RbKAs2F12 (P-1), Si substituting for As, 1 in 4 by GGA-PBEsol -> lattice constant a 4.984 Å, lattice constant b 4.987 Å, lattice constant c 10.00 Å, mean distance from the doped site to its 6 nearest neighbours 1.692 Å, change in volume per atom -0.739 %
GeSi₃ (R3m), Ga atom occupying a Ge lattice site (Ga(Ge)), 1 in every 7 substituted by GGA-PBE -> lattice constant a 3.903 Å, lattice constant c 19.26 Å, mean distance from the doped site to its 4 nearest neighbours 2.407 Å, change in volume per atom 0.130 %
SnPtTe₄ (P2/m) by PBE+D3(BJ) -> lattice constant a 5.375 Å, lattice constant b 4.142 Å, lattice constant c 7.267 Å
In₃B₂AlSb₆ (P2) by r²SCAN -> lattice constant a 5.993 Å, lattice constant b 6.204 Å, lattice constant c 9.470 Å
Sr₂CoReO₆ (I4/m), Y atom occupying a Sr lattice site (Y(Sr)), 10% Y doping by GGA-PBE -> lattice constant a 5.595 Å, lattice constant c 7.944 Å, mean distance from the doped site to its 12 nearest neighbours 2.735 Å, change in volume per atom -0.457 %
Ru₃Pt (Pm3̄m) by GGA-PBEsol -> lattice constant a 3.798 Å
TiZrN₂ (P4/mmm) by r²SCAN -> lattice constant a 3.139 Å, lattice constant c 4.434 Å, density 6.352 g/cm³, mean distance to the nearest neighbour 2.217 Å, shortest distance between two atoms 2.217 Å
Pt2GeSi, (100) film, about 7 Å thick ({110} on the underlying tetragonal axes) by GGA-PBEsol -> lattice constant a 4.904 Å, lattice constant b 5.015 Å, mean distance to the nearest neighbour 2.458 Å, height between the outermost atoms 5.173 Å
magnesium germanium nitride (R3̄m), In atom occupying a Mg lattice site (In(Mg)), 1 in every 7 substituted by r²SCAN -> lattice constant a 2.998 Å, lattice constant c 15.09 Å, mean distance from the doped site to its 6 nearest neighbours 2.253 Å, change in volume per atom 4.142 %
ScInAl₂N₄ (I4̄), Cd atom occupying an Al lattice site (Cd(Al)) (site 1 of 2), 25% Cd doping, -1% biaxial strain in the (001) plane by GGA-PBEsol -> lattice constant a 4.640 Å, lattice constant c 9.665 Å, mean distance from the doped site to its 4 nearest neighbours 2.198 Å, change in volume per atom 5.065 %
Ca₅Si₃ (Fmmm), Al atom occupying a Si lattice site (Al(Si)) (8-fold site), 1 in every 12 substituted by GGA-PBEsol -> lattice constant a 10.75 Å, lattice constant b 10.74 Å, lattice constant c 14.62 Å, mean distance from the doped site to its 8 nearest neighbours 3.291 Å, change in volume per atom 1.345 %
SnSi₆C₇ (R3m), Ga atom occupying a Si lattice site (Ga(Si)) (site 4 of 6), 16.7% Ga doping by GGA-PBEsol -> lattice constant a 3.156 Å, lattice constant c 55.37 Å, mean distance from the doped site to its 4 nearest neighbours 2.014 Å, change in volume per atom 2.436 %
SnNbS₄ (P3m1), Al atom occupying a Nb lattice site (Al(Nb)), 1 in every 4 substituted by rev-vdW-DF2 -> lattice constant a 3.558 Å, lattice constant c 11.74 Å, mean distance from the doped site to its 6 nearest neighbours 2.453 Å, change in volume per atom 1.117 %
tin antimonide (I4̄m2) by GGA-PBEsol -> lattice constant a 5.948 Å, lattice constant c 3.134 Å, density 7.203 g/cm³, mean distance to the nearest neighbour 3.076 Å, shortest distance between two atoms 3.076 Å; vs experiment: SnSb (B1, Fm-3m): density 6.94 g/cm³
Ba₂ZrPbO₆ (Fm3̄m), La atom occupying a Ba lattice site (La(Ba)), 1 in every 8 substituted by GGA-PBEsol -> lattice constant a 8.488 Å, mean distance from the doped site to its 12 nearest neighbours 2.872 Å, change in volume per atom 0.790 %
trichromium silicide (Pm3̄n), Ga atom occupying a Si lattice site (Ga(Si)), 1 in every 8 substituted by GGA-PBEsol -> lattice constant a 4.474 Å, mean distance from the doped site to its 12 nearest neighbours 2.525 Å, change in volume per atom 0.560 %